Simulation summary

Crystal; System; Theory; Remark; Work function [eV]
Nb₃S₄Se₄W; isolated sheet; DFT-PBE; doubtful; 5.50
SnTe₆TiZr; isolated sheet; DFT-PBE; -; 5.01
ordered NbTe₀.₇₅S₀.₂₅Se; isolated sheet, uniaxial strain ε_xx = +3.2%, x ∥ shortest lattice vector; DFT-PBE; doubtful; 4.90
ordered TiSe₀.₂₅S₁.₇₅; isolated sheet, uniaxial strain ε_xx = +1.5%, x ∥ shortest lattice vector; DFT (LDA); -; 5.79
Ga2SSeTe; sheet; DFT-HSE06; doubtful: this k-mesh is coarse for a metal; 5.19
In2Sb2STe5; sheet; PBEsol+D3(BJ); doubtful; 5.14
S₂Ti; isolated sheet; DFT-PBEsol; -; 5.75
Se₂W; isolated sheet, uniaxial ΔL/L_0 = +3% along the in-plane direction orthogonal to a shortest lattice vector; DFT (LDA); -; 5.07
ordered Zr₀.₅Ti₀.₅SSe; isolated sheet, uniaxial ΔL/L_0 = +0.5% along the in-plane direction orthogonal to a shortest lattice vector; DFT-PBEsol; -; 5.50
ordered Ta₀.₇₅Nb₀.₂₅Se₂; isolated sheet; DFT-r2SCAN; -; 4.95
GeS₄Sb₂; isolated sheet, +1% in-plane biaxial strain; DFT (LDA); doubtful; 6.25
NbS₄W; isolated sheet; DFT-r2SCAN; -; 6.05